DFT results

crystal & system & theory & remark & solution energy (taking up monoclinic TaON and giving off monoclinic HfO2) [eV per Ta] \\
\hline
a free-standing (101) film of 6 cation layers cut from tetragonal (P42/nmc) HfO2 & indexed on a 3.6 × 3.6 × 5.2 Å cell, bare, doped with 1 Ta for Hf and 1 N for O per 45 Å² cell, dopants in the outermost cation layer & one-shot HSE06 on r²SCAN+rVV10 orbitals and geometries & not checked against measurements; the doped film is only metastable & 0.169 \\